{"formula": "fluorinated rutile SnO2 (110) facet with 9.3 × 10¹⁴ F atoms/cm²", "case": "ligand transfer F* + BCl3 → Cl* + BFCl2, which hands Cl to a top Sn atom (originally bonded to 5 O and 1 F), periodic surface cell, 1.29 nm² in area", "xc": "r2SCAN+rVV10", "remark": "sensitive to the slab's thickness", "length of the new Cl-Sn bond in the product [Å]": 2.31}